ordered Hf1.5Zr0.5C (space group No. 166); DFT (r2SCAN); net magnetization: 0.00 Bohr magnetons per atom
Fe4CoAl2 (space group No. 139); DFT (r2SCAN); net magnetization: 1.35 Bohr magnetons per atom
Na12LiIn6 (space group No. 148); r²SCAN+rVV10; net magnetization: 0.00 Bohr magnetons per atom
CrMnSb2 (space group No. 164); DFT (r2SCAN); net magnetization: 1.76 Bohr magnetons per atom
2H-NbS2 (space group No. 194); rev-vdW-DF2; net magnetization: 0.00 Bohr magnetons per atom
ordered MgTe0.75S0.25 (space group No. 215); r²SCAN+rVV10; net magnetization: 0.00 Bohr magnetons per atom
Tm5Pt2Te2 (space group No. 63); hybrid DFT (HSE06) (remark: 4f moments left out); net magnetization: 0.00 Bohr magnetons per atom
Ho5Pt2Bi (space group No. 140); r²SCAN+rVV10 (remark: 4f moments left out); net magnetization: 0.00 Bohr magnetons per atom
Zr6CuBi2 (space group No. 189); r²SCAN+rVV10; net magnetization: 0.00 Bohr magnetons per atom
CuHg2BS4 (space group I-4); r²SCAN+rVV10; net magnetization: 0.00 Bohr magnetons per atom
Ba3Ga2Sb4 (space group No. 62); HSEsol; net magnetization: 0.00 Bohr magnetons per atom
K2UO4 (space group No. 139); DFT (r2SCAN); net magnetization: 0.00 Bohr magnetons per atom
InO(OH) (space group No. 31); HSE06+D3; net magnetization: 0.00 Bohr magnetons per atom
Cr5Se8 (space group C2/m); DFT (r2SCAN); net magnetization: 1.08 Bohr magnetons per atom
Sc10Tl4O3 (space group I4/mmm); DFT (r2SCAN); net magnetization: 0.00 Bohr magnetons per atom
InGaO3 II; hybrid DFT (HSE06); net magnetization: 0.00 Bohr magnetons per atom
MnTi3Se6 (space group No. 148); DFT (r2SCAN); net magnetization: 0.30 Bohr magnetons per atom
Mn2Co4NiSiB2 (space group No. 127); DFT (r2SCAN); net magnetization: 0.99 Bohr magnetons per atom
CdGaON (space group No. 29); r²SCAN+rVV10; net magnetization: 0.00 Bohr magnetons per atom
Na3ErI6 (space group C2); r²SCAN+rVV10 (remark: 4f moments left out); net magnetization: 0.00 Bohr magnetons per atom
Ti8C5 (space group No. 166); DFT (r2SCAN); net magnetization: 0.00 Bohr magnetons per atom
Hf4PdC3 (space group No. 194); r²SCAN+rVV10; net magnetization: 0.00 Bohr magnetons per atom
Ga4Al2O9 (space group C2/m); DFT (r2SCAN); net magnetization: 0.00 Bohr magnetons per atom
Ti3GeO8 (space group No. 65); r²SCANh; net magnetization: 0.00 Bohr magnetons per atom
CaLaCrTiO6 (space group No. 8); DFT (r2SCAN); net magnetization: 0.00 Bohr magnetons per atom
Nb3ZnC (space group Cmcm); DFT (r2SCAN); net magnetization: 0.00 Bohr magnetons per atom
LBO (LiB3O5) (space group Pna21); r²SCANh; net magnetization: 0.00 Bohr magnetons per atom
Mn2O(BO3) (space group P21/c); r²SCAN+U; net magnetization: 0.00 Bohr magnetons per atom
Sc3InO2 (space group No. 59); DFT (r2SCAN); net magnetization: 0.00 Bohr magnetons per atom
2H delafossite CuAlO2; r²SCAN0; net magnetization: 0.00 Bohr magnetons per atom
La5Si3O13 (space group No. 176); DFT (r2SCAN); net magnetization: 0.00 Bohr magnetons per atom
Sr3Pd2Bi3 (space group No. 63); r²SCAN+rVV10; net magnetization: 0.00 Bohr magnetons per atom